Calculated properties

Crystal; Case; Theory; Remark; Segregation energy at the most stable site, relative to a substitutional site in bulk Ru (negative = favorable segregation) [eV]
Zr at the Σ13 (31-40) symmetric tilt grain boundary about [0001] in hcp Ru; area per solute atom of 0.83 nm²; DFT-PBEsol; the same calculation in r2SCAN missed its lab check; -1.88